{"formula": "magnesium oxide", "case": "substitutional vanadium impurity at the Mg site, defect conc. 1E20/cm3, q = +1, 2 unpaired e⁻, excl. free-carrier scattering", "xc": "r2SCAN + T-matrix and Boltzmann transport", "remark": "this method missed its lab check on dopants that give free carriers; the defect's scattering is probably a little low; leaves out scattering by the defect's spin or reorientation", "κph at 300 K for a 20 nm phonon-boundary scattering length [W/(m K)]": 18.1, "κph at 300 K for a 100 nm phonon-boundary scattering length [W/(m K)]": 29.3, "κph at 300 K for a 1000 nm phonon-boundary scattering length [W/(m K)]": 39.6}